Compound	Symmetry	Case	Functional	Remark	Result
Ga2CaBaSi2	#194	-	vdW-DF3-opt2	-	density of states within about 0.4 eV of the Fermi energy 0.396 states/eV per atom
gamma-GaSe	#160	vanadium dopant on a Ga site (site 2 of 2), 25% V doping	LDA+U	doubtful: the moment doesn't fit the electron count, so bands are partly filled on this k-mesh	net spin magnetization integrated over the cell 2.49 μ_B; largest atomic spin magnetic moment 2.429 μ_B
NbSr2O4	#139	In dopant on a Nb site, substituted fraction x = 1/5	PBEsol+DMFT	-	largest lasting magnetic moment of any d shell in the paramagnetic regime 0.291 μ_B; max. instantaneous d moment 1.449 μ_B
Cs2Li3GaO4	Ibam	-	evGW0@PBEsol	-	calculated max. energy gap near EF 6.197 eV; calculated gap between the highest occupied and lowest unoccupied levels 6.197 eV
RuFeIr3	C2/m	-	DFT (PBEsol)	-	net magnetic moment μ 0.4 μ_B/atom
FeBi2TiO6	#146	-	r2SCAN meta-GGA	doubtful	calculated max. energy gap near EF 1.443 eV
(110)-oriented ZnRu5Ta4 surface	#123	8.9 Å thick film	DFT (PBEsol)	doubtful	density of states within about 0.2 eV of the Fermi energy 0.600 states/eV per atom
CsAuS	Cmcm	(010) surface, 8.4 Å film	MS2	-	EA 1.9 eV
InPdBa	#189	-	HISS	-	density of states within about 0.2 eV of the Fermi energy 0.517 states/eV per atom
In3Ni2	#164	Y dopant on an In site (6-fold site), 11.1% Y doping	DFT (PBEsol)	-	density of states within about 0.4 eV of the Fermi energy 0.366 states/eV per atom
Sc8InS4	I4/m	(101) surface, 10.3 Å film	MVS	-	E_vac − EF 3.3 eV
(11-20)-oriented Y5N surface	#166	6.9 Å thick film	r2SCAN+SOC	-	E_vac − EF 3.0 eV